Simulation summary

Fr2TlTaO4 in Imm2 by PBEsol -> calculated widest band gap in the vicinity of the Fermi level 3.506 eV, calculated E_gap (HOMO-LUMO) 3.506 eV
MgLaSn in P6_3/mmc, #194, neutral interstitial carbon, 36-atom cell, from the pure elements by mBEEF (remark: doubtful: it includes the strain energy of another functional's geometry) -> formation energy E_f 1.43 eV
Au8InSn2(001) surface in C2/m, #12, 12.9 Å film by PBEsol -> density of electronic states g(E) within roughly 0.2 eV on either side of the Fermi level 0.296 states/eV per atom
MgCd2O3(010) surface in Cc, #9, 15.6 Å film by HSE06 -> calculated minimum direct energy gap 2.242 eV
SrPt3Ga4 in P4/mmm by r2SCAN -> heat of formation -0.80 eV atom⁻¹
ZrAgAl in P-6m2, (11-20) surface, 9.0 Å film by r²SCAN+rVV10+SOC (remark: doubtful: it includes the strain energy of another functional's geometry) -> surface energy γ 1.92 J/m^2
RbAgZnSe2 in C2/m, #12, nickel substituting for silver, 1 in 6 by r2SCAN -> a 6.009 angstrom, b 13.99 angstrom, c lattice constant 6.559 angstrom, average distance from the dopant site to its 2 nearest neighbors 2.287 angstrom, per-atom volume change ΔV/V0 -1.602 %
FePt4Pd(110) surface in P4/mmm, #123, 3.9 Å film by PBEsol -> surface energy γ 2.34 J/m^2
Ti3Au5 in P4/mmm, #123, niobium substituting for titanium (next to 10 Au), 16.7% Nb by r²SCAN+SOC -> density of electronic states g(E) within roughly 0.4 eV on either side of the Fermi level 0.628 states/eV per atom, total spin magnetic moment of the cell 4.687 μ_B, maximum site-projected spin moment 0.677 μ_B, maximum on-site orbital magnetic moment (absolute value) 0.050 μ_B
ZrIrAs in Imm2, #44 by revTPSS -> density of electronic states g(E) within roughly 0.4 eV on either side of the Fermi level 0.433 states/eV per atom
NaLiNb2Te4 in C2/m by HSE06 -> calculated energy gap 0.82 eV
BaAuZnIn(11-20) surface in R3m, #160, 4.5 Å film by LDA -> density of electronic states g(E) within roughly 0.2 eV on either side of the Fermi level 0.528 states/eV per atom